{"formula": "La₃HfP₄", "sg": "Cmmm, orthorhombic", "xc": "DFT-r2SCAN", "calculated Eg (with SOC) [eV]": 0.00}
{"formula": "LaAuS", "sg": "R-3m, rhombohedral", "xc": "r²SCAN+rVV10", "calculated Eg (with SOC) [eV]": 0.00}